r2SCAN meta-GGA gives an O atom (bonded to 3 In and 1 Ga at 1.83 to 2.48 Å) in amorphous InGaZnO4 with a low mass density of 5.53 g cm⁻³ (melt-quench model no. 8, without defects) (remark: such values missed their lab check; a learned potential made the glass) a ¹⁷O quadrupole coupling constant (C_Q) of -2.58 MHz and a η (EFG) of 0.32.